Bi1 Ni1 Sn6 (space group C2/m), (110) surface, film thickness 3.4 Å by PBEsol -> density of states N(E) averaged over approximately EF ± 0.2 eV 0.566 states/eV per atom